[r2SCAN] Hf2SiGeO8 in Imm2: conduction-band effective mass = 0.45 m0
[PBE+D3(BJ)] MgSiN2 in P-6m2: volume per atom = 13 Å³/atom
[PBE] GaAl6PAs6 in Imm2, +3% [010]/[100] shear strain (remark: doubtful): conduction-band effective mass = 0.37 m0
[PBE+U] Ag2Co3TaO8 in C2/m: magnetic moment = 0.0 μB per atom
[PBEsol] Ba2HfZrO6 in P4/mmm, ε_[100] = +1.5%, uniaxial: computed band gap = 3.1 eV
[LDA] SnGeS2Te2 in Pm: volume per atom = 24 Å³/atom
[PBEsol] GaAlSb2 in R3m, -1.5% uniaxial strain along [11-20]: computed direct gap E_g,dir = 0.248 eV
[PET-OMat-S (machine-learned potential)] CoPtTe2 in P-3m1: lowest optical phonon frequency at Γ (imaginary shown as negative) = 48.07 cm-1
[AM05] BaFe2S4 in I4/m, -1.5% uniaxial strain along [001] (remark: doubtful: the average over energy may be far from the value at the Fermi level itself, and can even change the other way): average DOS within approximately ±0.2 eV of the Fermi level = 0.677 states/eV per atom
[LDA] SnGe4STe4 in R3m: volume per atom = 26 Å³/atom
[revPBE] zinc-blende SiSn, ε_[111] = +2%, uniaxial: volume per atom = 29 Å³/atom
[PBE] Mg4SeTe3 in P3m1, -0.5% biaxial strain in the (0001) plane: lowest optical phonon frequency at Γ (imaginary shown as negative) = 31.15 cm-1, average electronic part of the relative permittivity = 5.337, n_avg (long-wavelength limit, mean over directions) = 2.310
[PBE+U] Eu2NiGa3 in P63/mmc: magnetic moment = 2.4 μB per atom
[PBE0] C3Ge2Si in P3m1: computed direct gap E_g,dir = 5.176 eV
[PBEsol] PtSSe, freestanding sheet, isotropic in-plane strain of +0.8% (remark: doubtful): CBM depth below vacuum = 4.2 eV
[SevenNet-l3i5 (machine-learned potential)] Pb6SSe2Te3 in C2: volume per atom = 32 Å³/atom